crystal & space group & theory & remark & volume [Å^3/atom] \\
\hline
monoclinic Ga2BAlN3As & Pm & SevenNet-l3i5 (machine-learned potential) & - & 12 \\
BaRhAg2 & R-3m & BEEF-vdW & - & 27 \\
cubic ZrTiFe4 & F-43m & r2SCAN+rVV10 & doubtful & 14 \\
hexagonal RhCu2 & P-62m & r²SCAN & - & 13 \\